* VCo2Sn (Fm-3m): PBEsol compression modulus 197 GPa
* MgZnSe2 (P3m1): PBEsol minimum optical phonon frequency ω_min at the Γ point (imaginary modes negative) 50.13 1/cm, mean electronic dielectric constant ε_∞ 5.978
* Be2RuPt (P4/mmm), at 8 GPa: PBEsol cell parameter a 2.744 angstrom, unit-cell parameter c 5.559 angstrom, ρ 12.46 g/cm3, avg. NN distance r_NN 2.373 angstrom, minimum first-shell coordination distance d_min of Ru 2.359 angstrom, longest Ru–neighbour distance in the first coordination sphere 2.359 angstrom
* HfSeTe, two-dimensional (2D) nanosheet, +4.8% in-plane biaxial strain: PBE (remark: doubtful) ionization energy 5.15 eV